formula; system; theory; remark; result
amorphous Ga2O3; "Ga atom (bonded to 4 O; 2.96 Å from the defect) at an O vacancy (charge 0; the missing O was bonded to 3 Ga; nearest metals Ga at 1.6 Å, Ga at 1.6 Å, Ga at 3.0 Å, Ga at 3.1 Å and Ga at 3.8 Å)"; HSE06 on r2SCAN geometries; "such values missed their lab check; a learned potential made the glass"; NQCC C_Q for Ga-71 29.6 MHz
a-Ga-Zn-O (cation ratio Ga:Zn = 2:1); "Ga atom (bonded to 5 O; 2.43 Å from the defect) at interstitial H (charge +1; as a hydroxyl; nearest metals Ga at 2.4 Å, Ga at 2.5 Å, Zn at 2.8 Å, Zn at 2.9 Å and Zn at 3.3 Å)"; HSE06 on r2SCAN geometries; "such values missed their lab check; a learned potential made the glass; includes a lasting rearrangement of the glass"; NQCC C_Q for Ga-71 16.6 MHz
low-density amorphous structure of InGaZnO4 at 5.24 grams per cubic centimetre; Ga atom (bonded to 4 O at 1.81 to 1.88 Å) (the 3rd highest in coupling of 4 such), undefected host, quenched structure no. 3; r2SCAN with semicore states; "such values missed their lab check; a learned potential made the glass"; NQCC C_Q for Ga-71 -13.1 MHz
amorphous multicomponent oxide with In, Ga and Zn cations in a mole ratio of 1:3:2; "Ga atom (bonded to 4 O; 3.25 Å from the defect) at an O vacancy (charge +2; the missing O was bonded to 2 In and 1 Ga; nearest metals Ga at 2.0 Å, Ga at 2.4 Å, In at 2.4 Å, In at 3.0 Å and Ga at 3.0 Å)"; LAK on r2SCAN geometries; "such values missed their lab check; a learned potential made the glass; includes a lasting rearrangement of the glass"; NQCC C_Q for Ga-71 26.8 MHz
a-In-Ga-O (cation ratio In:Ga = 1:1); "Ga atom (bonded to 4 O; 3.79 Å from the defect) at an O vacancy holding two H (charge +2; as one H on metal and a hydroxyl; the missing O was bonded to 1 In and 2 Ga; nearest metals Ga at 1.8 Å, Ga at 1.9 Å, In at 2.4 Å, Ga at 3.4 Å and In at 3.8 Å)"; r2SCAN; "such values missed their lab check; a learned potential made the glass"; "NQCC C_Q for Ga-71 7.6 MHz; EFG tensor asymmetry 0.66"
a-In-Ga-O (cation ratio In:Ga = 1:5); "Ga atom (bonded to 4 O; 3.43 Å from the defect) at an O vacancy holding one H (charge +1; as H on metal; the missing O was bonded to 3 Ga; nearest metals Ga at 1.9 Å, Ga at 2.1 Å, Ga at 2.3 Å, In at 3.0 Å and Ga at 3.4 Å)"; r2SCAN; "such values missed their lab check; a learned potential made the glass"; "NQCC C_Q for Ga-71 12.6 MHz; EFG tensor asymmetry 0.51"
amorphous multicomponent oxide with In, Ga and Zn cations in a mole ratio of 1:4:1; "Ga atom (bonded to 4 O; 2.83 Å from the defect) at an O vacancy (charge 0; the missing O was bonded to 3 Ga; nearest metals Ga at 1.4 Å, Ga at 1.6 Å, Ga at 2.1 Å, Ga at 2.8 Å and Ga at 3.4 Å)"; r2SCAN; "such values missed their lab check; a learned potential made the glass"; "NQCC C_Q for Ga-71 -14.2 MHz; EFG tensor asymmetry 0.16"
amorphous In-Ga-Zn oxide (In:Ga:Zn = 1:2:1); "Ga atom (bonded to 4 O; 3.33 Å from the defect) at an O vacancy holding one H (charge -1; as H on metal; the missing O was bonded to 1 In, 1 Ga and 1 Zn; nearest metals In at 2.0 Å, Zn at 2.1 Å, Ga at 2.6 Å, Ga at 3.2 Å and Zn at 3.5 Å)"; r2SCAN; "such values missed their lab check; a learned potential made the glass; metals trap two of the electrons, and in HSE06 such forms are almost never as stable as charge +1; includes a lasting rearrangement of the glass"; "NQCC C_Q for Ga-71 9.7 MHz; EFG tensor asymmetry 0.60"